Simulation summary

We ran PBEsol ΔSCF on r2SCAN+rVV10 geometries on a surface Ni atom (bonded to 4 Si, and to 2 C of the adsorbate; 0.3 Å above the adsorbate-free surface's top heavy atom) beside intact adsorbed thiophene on clean NiSi(010) surface (indexed in Pnma with b as the shortest axis) (coverage 0.89 per nm²) (remark: its lab check passed, but had no case like this; the thin slab distorts; the surface is metastable, as it has a lower form) and found that its Ni 2p3/2 BE shift from the substrate signal is -0.48 eV.